Simulation summary

## diamond cubic Si (Fd-3m, No. 227), substitutional zinc adjacent to substitutional zinc, total magnetic moment 1 μB for q = -1 and 0 μB for q = -2
HISS results
remark: such values missed their lab check
reorganisation energy λ for q = -1, starting at the q = -2 equilibrium geometry: 0.06 eV
electron–phonon coupling strength (Huang–Rhys factor) in charge state -1, from the geometry of charge state -2: 2.7
energy of the effective phonon mode at charge -1, 1D configuration coordinate for the -1/-2 transition: 22 meV
reorganisation energy λ for q = -2, starting at the q = -1 equilibrium geometry: 0.07 eV
electron–phonon coupling strength (Huang–Rhys factor) in charge state -2, from the geometry of charge state -1: 3.1
energy of the effective phonon mode at charge -2, 1D configuration coordinate for the -1/-2 transition: 24 meV

## baddeleyite-type HfO2, hafnium vacancy adjacent to hafnium-site tungsten, total magnetic moment 0 μB for q = -2 and 1 μB for q = -3
HISS results
remark: such values missed their lab check
reorganisation energy λ for q = -2, starting at the q = -3 equilibrium geometry: 1.07 eV
electron–phonon coupling strength (Huang–Rhys factor) in charge state -2, from the geometry of charge state -3: 21
energy of the effective phonon mode at charge -2, 1D configuration coordinate for the -2/-3 transition: 44 meV
reorganisation energy λ for q = -3, starting at the q = -2 equilibrium geometry: 1.03 eV
electron–phonon coupling strength (Huang–Rhys factor) in charge state -3, from the geometry of charge state -2: 21
energy of the effective phonon mode at charge -3, 1D configuration coordinate for the -2/-3 transition: 44 meV

## α-Al2O3, aluminum-site technetium, total magnetic moment 2 μB for q = 0 and 1 μB for q = -1
r2SCAN meta-GGA results
remark: such values missed their lab check
reorganisation energy λ for q = 0, starting at the q = -1 equilibrium geometry: 1.05 eV
electron–phonon coupling strength (Huang–Rhys factor) in charge state 0, from the geometry of charge state -1: 12
energy of the effective phonon mode at charge 0, 1D configuration coordinate for the 0/-1 transition: 76 meV
reorganisation energy λ for q = -1, starting at the q = 0 equilibrium geometry: 1.04 eV
electron–phonon coupling strength (Huang–Rhys factor) in charge state -1, from the geometry of charge state 0: 12
energy of the effective phonon mode at charge -1, 1D configuration coordinate for the 0/-1 transition: 74 meV

## wurtzite AlN (P63mc), Pd on Al's site, net spin 3 μB at charge 0 and 2 μB at charge -1
r2SCAN meta-GGA results
remark: such values missed their lab check
reorganisation energy λ for q = 0, starting at the q = -1 equilibrium geometry: 0.53 eV
electron–phonon coupling strength (Huang–Rhys factor) in charge state 0, from the geometry of charge state -1: 8.5
energy of the effective phonon mode at charge 0, 1D configuration coordinate for the 0/-1 transition: 49 meV
reorganisation energy λ for q = -1, starting at the q = 0 equilibrium geometry: 0.55 eV
electron–phonon coupling strength (Huang–Rhys factor) in charge state -1, from the geometry of charge state 0: 8.8
energy of the effective phonon mode at charge -1, 1D configuration coordinate for the 0/-1 transition: 50 meV

## 4H-SiC, interstitial nitrogen adjacent to carbon-site sulfur, at the h site of C, total magnetic moment 0 μ_B for q = +1 and 1 μ_B for q = 0, metastable configuration for q = 0
DD-r2SCAN results
remark: one charge is never the lowest (negative U); from an extrapolated curve; such values missed their lab check
reorganisation energy λ for q = 0, starting at the q = +1 equilibrium geometry: 0.45 eV
electron–phonon coupling strength (Huang–Rhys factor) in charge state 0, from the geometry of charge state +1: 8.3